Simulation summary

Formula & Case & Functional & Remark & Result \\
\hline
a-WO3 with 4.1 OH/nm² (W native oxide model) & tetrakis(dimethylamido)hafnium adsorbed on a full inhibitor layer of bis(dimethylamino)dimethylsilane (bound by SiMe2(NMe2)2 + 2 H* → SiC4H13N* + C2H7N; 2.0 per nm²), less one molecule per cell,, cell footprint 1.46 nm², gas pressure set to 10 Pa & transition-state theory on rev-vdW-DF2//r²SCAN+rVV10 & not checked against measurements; one patch of a glass that a learned potential made; with estimated vibrations & log10(equilibrium coverage) of the molecularly adsorbed species at 250 °C, as a fraction of sites and with reactions neglected -8.2 \\
a-HfO2 (6.7 OH/nm²) & tetrakis(dimethylamido)hafnium adsorbed on a full inhibitor layer of benzenethiol (bound by PhSH + OH* → C6H5S* + H2O; 4.2 per nm²), cell footprint 1.19 nm², gas pressure set to 10 Pa & transition-state theory on r²SCAN+rVV10 & not checked against measurements; one patch of a glass that a learned potential made; with estimated vibrations & log10(equilibrium coverage) of the molecularly adsorbed species at 250 °C, as a fraction of sites and with reactions neglected -8.9 \\
amorphous SiO2 with 4.1 OH per nm² & bis(ethylcyclopentadienyl)ruthenium adsorbed on a full inhibitor layer of CF3COOH (bound by CF3COOH + OH* → C2O2F3* + H2O; 3.4 per nm²), 1.45 nm² cell, gas at 10 Pa & transition-state theory on ωB97M-V//r²SCAN+rVV10 & not checked against measurements; crowded by its periodic images; one patch of a glass that a learned potential made; the slab has a lower form; with estimated vibrations & log10(equilibrium coverage) of the molecularly adsorbed species at 250 °C, as a fraction of sites and with reactions neglected -7.8 \\
pristine (100) surface of TiN & MoOF4 adsorbed on a full inhibitor layer of bis(dimethylamino)dimethylsilane (bound by SiMe2(NMe2)2 → SiC4H12N* + C2H6N*; 1.1 per nm²), less one molecule per cell,, cell footprint 1.78 nm², gas pressure set to 10 Pa & transition-state theory on optB88-vdW//r²SCAN+rVV10 & not checked against measurements; its electronic state is in doubt; with estimated vibrations & log10(equilibrium coverage) of the molecularly adsorbed species at 400 °C, as a fraction of sites and with reactions neglected 0.0 \\
bare ruthenium(0001) & bis(ethylcyclopentadienyl)ruthenium adsorbed on a full inhibitor layer of trichloro(propyl)silane (bound by Si(nPr)Cl3 → SiC3H7Cl* + 2 Cl*; 1.3 per nm²), cell footprint 1.57 nm², gas pressure set to 10 Pa & transition-state theory on r²SCAN+rVV10 & not checked against measurements; with estimated vibrations & log10(equilibrium coverage) of the molecularly adsorbed species at 250 °C, as a fraction of sites and with reactions neglected 0.0 \\
hydroxylated m-ZrO2(-111) with 4.5 × 10¹⁴ bridging OH/cm² & tetrakis(tert-butoxo)hafnium adsorbed, cell footprint 1.33 nm², gas pressure set to 10 Pa & transition-state theory on rev-vdW-DF2//r²SCAN+rVV10 & not checked against measurements; includes a rearrangement of the surface & log10(equilibrium coverage) of the molecularly adsorbed species at 250 °C, as a fraction of sites and with reactions neglected -2.4 \\
amorphous Si3N4 with 4.3 NH2 and 4.3 NH per nm² & Mo(CO)6 adsorbed on a full inhibitor layer of benzotriazole (bound by benzotriazole + NH2* → C6H4N3* + NH3; 3.4 per nm²), less one molecule per cell,, 1.16 nm² cell, gas at 10 Pa & transition-state theory on HSE06-D3(BJ)//r²SCAN+rVV10 & not checked against measurements; one patch of a glass that a learned potential made; the slab has a lower form; with estimated vibrations & log10(equilibrium coverage) of the molecularly adsorbed species at 250 °C, as a fraction of sites and with reactions neglected -6.2 \\
bare tungsten(110) & (cyclopentadienyl)tris(dimethylamido)hafnium adsorbed on a full inhibitor layer of 1-hexyne (bound by BuCCH → C6H9* + ½ H2; 5.4 per nm²), cell footprint 1.48 nm², gas pressure set to 10 Pa & transition-state theory on r²SCAN+rVV10 & not checked against measurements; with estimated vibrations & log10(equilibrium coverage) of the molecularly adsorbed species at 250 °C, as a fraction of sites and with reactions neglected -9.9 \\
bare molybdenum(110) & MoCl5 adsorbed on a full inhibitor layer of C6H6 (bound by C6H6 → C6H5* + ½ H2; 2.6 per nm²), cell footprint 1.54 nm², gas pressure set to 10 Pa & transition-state theory on optB88-vdW//r²SCAN+rVV10 & not checked against measurements; the adsorbed precursor is ionized, so this holds only at about one per cell; with estimated vibrations & log10(equilibrium coverage) of the molecularly adsorbed species at 400 °C, as a fraction of sites and with reactions neglected -1.3 \\
a-Ta2O5 (4.7 OH/nm²) & MoCl5 adsorbed on a full inhibitor layer of butylphosphonic acid (bound by BuPO3H2 + OH* → PC4H10O3* + H2O; 4.7 per nm²), less one molecule per cell,, cell footprint 1.27 nm², gas pressure set to 10 Pa & transition-state theory on r²SCAN+rVV10 & not checked against measurements; one patch of a glass that a learned potential made; the reference layer relaxed to a lower form; the slab has a lower form; with estimated vibrations & log10(equilibrium coverage) of the molecularly adsorbed species at 400 °C, as a fraction of sites and with reactions neglected -4.4 \\
NH2/H-terminated Si(100)-(2×1) (one of each per dimer, all NH2 on the same side of the dimer row) & butanethiol adsorbed, cell footprint 1.18 nm², gas pressure set to 10 Pa & transition-state theory on HSE06-D3(BJ)//r²SCAN+rVV10 & not checked against measurements & log10(equilibrium coverage) of the molecularly adsorbed species at 250 °C, as a fraction of sites and with reactions neglected -7.3 \\
bare Cu(111) & MoCl5 adsorbed on a full inhibitor layer of acetic acid (bound by AcOH → C2H3O2* + ½ H2; 6.7 per nm²), 1.48 nm² cell, gas at 10 Pa & transition-state theory on r²SCAN+rVV10 & not checked against measurements; the adsorbed precursor is ionized, so this holds only at about one per cell; with estimated vibrations & log10(equilibrium coverage) of the molecularly adsorbed species at 400 °C, as a fraction of sites and with reactions neglected -4.1 \\
a-Al2O3 (7.2 OH/nm²) & bis(cyclopentadienyl)dihydridomolybdenum adsorbed on a full inhibitor layer of (dimethylamino)trimethylsilane (bound by SiMe3(NMe2) + H* → SiC3H9* + C2H7N; 2.7 per nm²), cell footprint 1.11 nm², gas pressure set to 10 Pa & transition-state theory on HSE06-D3(BJ)//r²SCAN+rVV10 & not checked against measurements; one patch of a glass that a learned potential made; the slab has a lower form; with estimated vibrations & log10(equilibrium coverage) of the molecularly adsorbed species at 250 °C, as a fraction of sites and with reactions neglected -6.8 \\